compound & symmetry & case & method & remark & result \\
\hline
TiIr₃ & P6₃/mmc & (0001) face, 8.8 Å film & SG4 & - & calculated band-gap energy 0.0 eV \\
UMoC₂ & Pnma & (1 0 0) face, 11.2 Å film & SCAN+rVV10 & - & work function φ 3.8 eV \\
Sr₃As₂ & Immm & - & r2SCAN & - & volume per atom 40 Å3/atom \\
Hf₄SiC₂ & P2₁/m & neutral Hf vacancy (V_{Hf}) (16-fold site), 28-atom cell & r2SCAN & - & maximum host-atom displacement 0.197 Å \\
BaCa₂Mg & P4mm & - & PBEsol & without LO-TO splitting & highest-frequency Γ mode without LO–TO splitting 188 cm-1 \\
CoNbGe₂ & P4/nmm & (1 0 0) face, 7.4 Å film & r2SCAN & - & surface energy γ 1.9 J/m² \\
Rh₂Pt & I4/mmm & (1 1 0) face, 9.5 Å film & PBEsol & - & work function φ 5.4 eV \\
Y₂AuSi₂ & P4/mbm & - & r2SCAN & - & volume per atom 20 Å3/atom \\
Pd₄AgO₈ & C2/m & O-site S (S_{O}) (site 2 of 3), 1 in 16 & r2SCAN-L & - & average DOS within approximately ±0.4 eV of the Fermi level 0.483 states/eV per atom \\
GaAl₂P₂Sb & I-4m2 & Al-site Zn (Zn_{Al}), 1 in 10 & PBEsol & doubtful & total spin magnetic moment of the cell 0.252 μ_B; largest atomic spin magnetic moment 0.031 μ_B \\
Cu₂CdSnS₃Se & Cm & - & HISS & - & calculated electronic gap between occupied and empty levels 1.432 eV \\
La₂Rh₃ZnP₄ & P-4m2 & Zn-site Mg (Mg_{Zn}), 1 in 4 & PBEsol & - & average DOS within approximately ±0.4 eV of the Fermi level 0.372 states/eV per atom \\